DFT results

Formula, Symmetry, System, Theory, Remark, Result
Ta2WReP4, P-6m2, -, SevenNet-l3i5 (machine-learned potential), -, GH 91.34 GPa; isotropic Young's modulus in the Voigt–Reuss–Hill (VRH) scheme 242.7 GPa; C11 289.6 GPa; C12 154.0 GPa; C13 223.0 GPa; C33 475.5 GPa
HfSn2Te6, P-3m1, +2% biaxial strain in the (0001) plane, r2SCAN+D3(BJ), -, cell parameter a 4.144 Å; c-axis lattice parameter 19.77 Å; ρ_calc 6.671 g/cm³; ⟨dNN⟩ 2.942 Å; shortest center-to-vertex distance in the Te coordination polyhedron 2.916 Å; distance from tellurium to the furthest atom in its first coordination sphere 2.958 Å
Li2TaBiO6, R3, under biaxial strain of +0.5% in the (0001) plane, r2SCAN+rVV10, -, strain energy 0.389 meV per atom; half-trace of the in-plane stress tensor (compression negative) 1.137 GPa
Mg4ZnSe5, I-4m2, -, WC, -, GH 16.92 GPa; isotropic Young's modulus in the Voigt–Reuss–Hill (VRH) scheme 45.89 GPa; C11 81.75 GPa; C12 30.62 GPa; C13 46.34 GPa
ZrTiSi2, P21/m, -, GGA-PBEsol, without LO-TO splitting, highest Γ-point phonon frequency 429 cm^-1
Ac4N2Se3, C2/m, keeping the Ac4N2S3 lattice, r2SCAN meta-GGA, without LO-TO splitting, highest Γ-point phonon frequency 545 cm^-1
MgLa2Ag, Fm-3m, -, GGA-PBEsol, -, min. optical phonon freq. at Γ (imag. as negative) 62.23 cm^-1
AlB2N3, Imm2, under biaxial strain of -1% in the (010) plane, HSE06+BSE, -, n_BSE(589 nm) 2.193
CuBS2, I-42d, under biaxial strain of +0.75% in the (100) plane, GGA-PBEsol, -, ε(0) 9.8
KNaSrSn, F-43m, -, PET-MAD-S 1.6 (machine-learned potential), -, polycrystalline longitudinal sound velocity 3.063 km s⁻¹; aggregate shear-wave velocity VS 1.653 km s⁻¹; θD^el 171.2 K
LaSc2NC2, P-3m1, -, RPA@r2SCAN, doubtful: it includes the strain energy of another functional's geometry, ΔHf -0.48 eV/atom
Sc3GaO, Pm-3m, -, PET-OMat-S (machine-learned potential), -, bulk modulus B0 100 GPa